Calculated properties

In2AlPAs2 [P-3m1], neutral P interstitial, 24-atom cell / r2SCAN / largest displacement of a host atom: 1.812 Å
CaSb2O4 [C2/m], sheet, 2 layers / HISS / CBM depth below vacuum: 1.8 eV